Calculated properties

## CaCoSb2 (space group P4/nmm, No. 129)
GGA-PBEsol results
average volume per atom: 22.3 Å3/atom